First-principles data

r2SCAN+SOC gives the (11-20) surface of C2NbTa (R3m) (7.7 Å thick film) (remark: doubtful: it includes the strain energy of another functional's geometry) a surface energy σ of 3.52 J/m^2.
PBEsol predicts that the (100) surface of Ca2Zn3 (Immm) (8.8 Å film) has a surface energy σ of 0.90 J/m^2.
MACE-MPA-0 (machine-learned potential) gives the (110) surface of Pt3Rh (P4/mmm) (5.8 Å thick film) a surface energy σ of 2.02 J/m^2.
HSEsol predicts that the (100) surface of Fe2Pt3 (Fdd2) (4.6 Å thick film) (remark: doubtful: it includes the strain energy of another functional's geometry) has a surface energy σ of 1.80 J/m^2.
r2SCAN+SOC gives the (110) surface of VPt (P4/mmm) (17.0 Å film) a surface energy σ of 2.84 J/m^2.
rev-vdW-DF2 gives the (100) surface of AlCaMgPt2 (I-4m2) (10.2 Å thick film) (remark: doubtful: it includes the strain energy of another functional's geometry) a surface energy σ of 1.23 J/m^2.
PBEsol predicts that the (110) surface of Ca2ScPd3 (P4/mmm) (9.5 Å film) has a surface energy σ of 0.89 J/m^2.
r2SCAN+SOC gives the (001) surface of Ta2Mo2C3 (C2/m) (15.6 Å film) a surface energy σ of 2.34 J/m^2.
HISS+SOC gives the (10-11) surface of Sb3Sn (R-3m) (12.3 Å thick film) (remark: doubtful: it includes the strain energy of another functional's geometry) a surface energy σ of 0.33 J/m^2.
r2SCAN gives the (010) surface of Mo2SiGe3 (Cm) (9.8 Å film) a surface energy σ of 2.23 J/m^2.
LDA gives the (110) surface of AlAuTi (F-43m) (6.4 Å thick film) (remark: doubtful: it includes the strain energy of another functional's geometry) a surface energy σ of 2.19 J/m^2.
r2SCAN gives the (100) surface of AlInSr6 (I4/mmm) (5.7 Å thick film) a surface energy σ of 0.44 J/m^2.
vdW-DF-C09 gives the (100) surface of Ir3Co (Imm2) (5.4 Å film) (remark: doubtful: it includes the strain energy of another functional's geometry) a surface energy σ of 4.03 J/m^2.
MS-PBEl gives the (100) surface of Ca2Pd3Sb2 (C2/m) (5.0 Å thick film) (remark: doubtful: it includes the strain energy of another functional's geometry) a surface energy σ of 0.72 J/m^2.
MACE-MPA-0 (machine-learned potential) gives the (100) surface of CrNi3Pt (C2/m) (12.7 Å thick film) a surface energy σ of 2.32 J/m^2.
PBEsol gives the (001) surface of O4SbSc (P2_1/c) (5.3 Å thick film) a surface energy σ of 1.33 J/m^2.
LDA gives the (11-20) surface of HgS2SeZn2 (R3m) (9.8 Å thick film) (remark: doubtful: it includes the strain energy of another functional's geometry) a surface energy σ of 0.32 J/m^2.
r2SCAN predicts that the (100) surface of GeLaTa (P4/nmm) (10.1 Å thick film) has a surface energy σ of 1.56 J/m^2.
rMS-RPBEl gives the (001) surface of H2InO5P (P-1) (13.0 Å thick film) (remark: doubtful: it includes the strain energy of another functional's geometry) a surface energy σ of 0.11 J/m^2.
SCAN+rVV10 gives the (100) surface of Cu4Zn5 (I4/mmm) (7.9 Å thick film) (remark: doubtful: it includes the strain energy of another functional's geometry) a surface energy σ of 1.80 J/m^2.
PET-OMat-S (machine-learned potential) predicts that the (110) surface of Nb8Ni (I4/mmm) (20.3 Å film) has a surface energy σ of 2.25 J/m^2.
r2SCAN+SOC predicts that the (101) surface of Mg5Pt3 (I4/mcm) (4.7 Å thick film) (remark: doubtful: it includes the strain energy of another functional's geometry) has a surface energy σ of 1.15 J/m^2.
PBEsol gives the (110) surface of GaIrTiZn (F-43m) (12.9 Å thick film) a surface energy σ of 1.72 J/m^2.
LDA gives the (11-20) surface of GaMg3 (P-6m2) (6.4 Å thick film) (remark: doubtful: it includes the strain energy of another functional's geometry) a surface energy σ of 0.77 J/m^2.